Computed values

Ta5Ga2Al in No. 140 was studied in r2SCAN meta-GGA, where its free-carrier plasma energy without interband screening equals 2.81 eV, its lowest principal unscreened plasma frequency equals 2.07 eV, its lowest-energy plasmon equals 20.13 eV, its solar absorptance at zero transmittance equals 45 %, its T_vis of a 10 nm film equals 22 % and its hyperbolic bandwidth equals 0.00 eV. SrMgPt2Ga in I-4m2 was studied in r2SCAN meta-GGA, where its free-carrier plasma energy without interband screening equals 5.20 eV, its lowest principal unscreened plasma frequency equals 5.14 eV, its lowest-energy plasmon equals 12.17 eV, its Q_LSP (−ε′/ε″) at 633 nm equals 0.38, its solar absorptance at zero transmittance equals 38 % and its T_vis of a 10 nm film equals 37 %. Within r2SCAN meta-GGA, Ag8AuF6 in P-3 is found to have a free-carrier plasma energy without interband screening of 2.75 eV, a lowest principal unscreened plasma frequency of 0.38 eV, a solar absorptance at zero transmittance of 67 %, a T_vis of a 10 nm film of 66 %, a hyperbolic bandwidth of 0.99 eV and an average interband contribution to Im(ε) in the 800–2500 nm range of 2.9. Within r2SCAN meta-GGA, YCoSiN in No. 129 is found to have a free-carrier plasma energy without interband screening of 3.49 eV, a lowest-energy plasmon of 17.95 eV, a solar absorptance at zero transmittance of 64 %, a T_vis of a 10 nm film of 45 %, a hyperbolic bandwidth of 0.00 eV and an average interband contribution to Im(ε) in the 800–2500 nm range of 6.1.